DFT results

formula, symmetry, system, method, remark, result
stannite-type Cu2ZnGeTe4, -, "phosphorus-on-germanium substitution, site fraction 1/4", SOGGA, doubtful, substitution energy 1.1 eV
SrAuCuSi2, I-4m2, "(100) face, t_film = 8.5 Å", vdW-DF3-opt2, -, calculated band gap 0.0 eV